amorphous SiBCN containing 8 atomic percent hydrogen (modeled as Si28B24N54C8H10), reaction B-N + HF → B-F + H-N of one molecule with one B-N bond, bond selected as typical, B–N distance 1.43 Å, first shell of 3 N for the attacked B and 3 B for the leaving N, B–N–B angles involving the bond 111°, 123° by r2SCAN on r2SCAN+rVV10 geometries (remark: not checked against measurements; the glass is a bond-switching model; this glass's gap and easiest reactions may be those of defects) → initial-state energy (molecule next to the bond) referenced to the free gas and the bare glass -0.70 eV
hydrogenated amorphous silicon carbide (SiC:H) with 42% H (modelled as Si40C44H60), reaction Si-H + H2O → Si-OH + H2 of one molecule with one Si-H bond, at one 1.49 Å bond picked for a low product, with the attacked Si bonded to 1 H and 3 C, and the leaving H to 1 Si by r2SCAN on r2SCAN+rVV10 geometries (remark: not checked against measurements; the glass is a bond-switching model) → initial-state energy (molecule next to the bond) referenced to the free gas and the bare glass -0.23 eV
a-HfSiO4, reaction Si-O + H2 → Si-H + H-O of one molecule with one Si-O bond, one reaction site chosen for a low transition state: 1.62 Å bond, attacked Si 4-fold coordinated by O, leaving O linked to 1 Si and 2 Hf, making angles of 98° and 155° with the bond by PBE0-D3(BJ) on r2SCAN+rVV10 geometries (remark: not checked against measurements; a learned potential made the glass; the search is unsure in glasses with a metal) → initial-state energy (molecule next to the bond) referenced to the free gas and the bare glass 0.17 eV
a-SiCN:H (39 at.% H, Si36N22C28H54), reaction Si-H + H2 → Si-H + H2 of one molecule with one Si-H bond, for a single site chosen for its low-energy transition state, bond length 1.48 Å, the Si under attack bound to 1 H and 3 C and the departing H to 1 Si by PBE0-D3(BJ) on r2SCAN+rVV10 geometries (remark: not checked against measurements; the glass is a bond-switching model) → initial-state energy (molecule next to the bond) referenced to the free gas and the bare glass 0.14 eV
porous organosilicate glass (SiCOH) with a CH3:Si ratio of 2:3 (Si27C18O45H54 model), reaction Si-O + NH3 → Si-NH2 + H-O of one molecule with one Si-O bond, single site chosen for a low-energy transition state: bond length 1.64 Å, Si under attack with 3 O and 1 C neighbors, departing O with 2 Si neighbors and a bond angle of 128° by r2SCAN on r2SCAN+rVV10 geometries (remark: not checked against measurements; the glass is a bond-switching model) → initial-state energy (molecule next to the bond) referenced to the free gas and the bare glass 0.02 eV
amorphous SiOCN containing 11 atomic percent hydrogen (modeled as Si40O40N18C10H14), reaction Si-N + HCl → Si-Cl + H-N of one molecule with one Si-N bond, for cleavage of one representative 1.74 Å bond between the attacked Si, bound to 3 O and 1 N, and the leaving N, bridging 1 H and 2 Si at 107° and 139° to the bond by rev-vdW-DF2 on r2SCAN+rVV10 geometries (remark: not checked against measurements; the glass is a bond-switching model) → initial-state energy (molecule next to the bond) referenced to the free gas and the bare glass -0.48 eV
phosphosilicate glass (PSG) with P:Si = 1:8 (Si32P4O74 model), reaction P-O + HF → P-F + H-O of one molecule with one P-O bond, at a representative 1.56 Å P–O bond, attacked P coordinated by 4 O, leaving O by 1 P and 1 Si, P–O–Si angle 143° by r2SCAN on r2SCAN+rVV10 geometries (remark: not checked against measurements; the glass is a bond-switching model) → initial-state energy (molecule next to the bond) referenced to the free gas and the bare glass -0.50 eV
amorphous SiO2, reaction Si-O + NH3 → Si-NH2 + H-O of one molecule with one Si-O bond, at one 1.65 Å bond picked for a low transition state and for a low product, with the attacked Si bonded to 4 O, and the leaving O to 2 Si at an angle of 157° to the bond by r2SCAN+rVV10 (remark: not checked against measurements; a learned potential made the glass) → initial-state energy (molecule next to the bond) referenced to the free gas and the bare glass -0.33 eV
organosilicate glass (SiCOH) with one methyl group to three Si (modelled as Si30C10O55H30), reaction Si-O + H2 → Si-H + H-O of one molecule with one Si-O bond, at one 1.63 Å bond picked for a low transition state, with the attacked Si bonded to 4 O, and the leaving O to 2 Si at an angle of 126° to the bond by r2SCAN+rVV10 (remark: not checked against measurements; the glass is a bond-switching model) → initial-state energy (molecule next to the bond) referenced to the free gas and the bare glass -0.10 eV
Si32C16O48H32 model of organosilicate glass (SiCOH) in which one bridge in four is CH2, reaction Si-C + H2 → Si-H + H-C of one molecule with one Si-C bond, for one representative 1.86 Å Si–C bond, attacked Si coordinated by 2 O and 2 C, leaving C by 2 H and 2 Si, at 107°, 110° and 115° to the breaking bond by r2SCAN+rVV10 (remark: not checked against measurements; the glass is a bond-switching model) → initial-state energy (molecule next to the bond) referenced to the free gas and the bare glass -0.05 eV
hydrogenated amorphous silicon nitride (a-SiN:H, 20 at.% H, Si44N62H26 supercell), reaction Si-H + HF → Si-F + H2 of one molecule with one Si-H bond, one site selected as typical, initial bond length 1.49 Å, attacked Si linked to 1 H and 3 N, leaving-group H to 1 Si by r2SCAN on r2SCAN+rVV10 geometries (remark: not checked against measurements; the glass is a bond-switching model) → initial-state energy (molecule next to the bond) referenced to the free gas and the bare glass -0.39 eV